DFT results

AsFCl2 [Cm] | r²SCAN+D3(BJ) (remark: doubtful: it relaxed to a cell whose proportions differ from the given one's by over 8%) | electron effective mass: 1.11 m_0
GaSiP [R3m] | HSEsol | electron effective mass: 0.32 m_0
SeO2 (selenium dioxide) [Pmc21], biaxial ε∥ = +2%, (010) plane | r²SCAN+D3(BJ) | electron effective mass: 0.97 m_0
CsGeO6Cl [P312], +1.6% [11-20] uniaxial strain, lateral dimensions fixed | DFT (PBEsol) | electron effective mass: 0.70 m_0
Rb4BeAsP [Cm] | r2SCAN meta-GGA | electron effective mass: 0.30 m_0
CBr2Te4 [Pna21] | rVV10 | electron effective mass: 0.39 m_0
GaSeF [P63mc] | r2SCAN meta-GGA | electron effective mass: 0.07 m_0
Si3Ge4 [C2/m], at 1 GPa | r2SCAN meta-GGA (remark: doubtful) | electron effective mass: 0.27 m_0
SnPb2S3 [Amm2], -1.5% uniaxial strain parallel to [001] | rev-vdW-DF2 | electron effective mass: 0.21 m_0
H3PO4 (phosphoric acid) [Cm], pressure: 1 GPa | rev-vdW-DF2 | electron effective mass: 0.50 m_0
SO2 (sulfur dioxide) [Aea2], pressure: 0.5 GPa | r²SCAN+D3(BJ) | electron effective mass: 2.22 m_0
Sr4Bi2Se [I4/mmm] | HSE06 hybrid DFT | electron effective mass: 0.07 m_0